{"compound": "arsenic dopant replacing silicon at site 1 of atomic plane 4 (coordinated by 4 Si) at the interface between silicon and amorphous Ti0.50Si0.50, sample 14", "method": "HSE06+SOC", "segregation energy from the bulk [eV]": -0.44, "shift of the electron barrier [eV]": -0.514}
{"compound": "B for Si in plane 1 (site 5, with 3 Ti and 2 Si as neighbours) at a contact of amorphous Ti0.50Si0.50 on Si, wide sample 4", "method": "HSE06+SOC", "segregation energy from the bulk [eV]": 0.25, "shift of the electron barrier [eV]": 0.045}
{"compound": "B substituting for Si in atomic plane 1 of the interface between amorphous Ti0.33(Si,Ge)0.67 and Si0.5Ge0.5 (site 1, coordinated by 2 Ge and 2 Si, sample 2)", "method": "HSE06+SOC", "segregation energy from the bulk [eV]": -0.06, "shift of the electron barrier [eV]": 0.224}
{"compound": "P for Si in plane 2 (site 3, with 1 Ti, 2 Ge and 2 Si as neighbours) at a contact of amorphous Ti0.62(Si,Ge)0.38 on Si0.5Ge0.5, sample 2", "method": "r2SCAN (VASP, unrelaxed, k points: 2)", "segregation energy from the bulk [eV]": -0.47, "shift of the electron barrier [eV]": -0.220}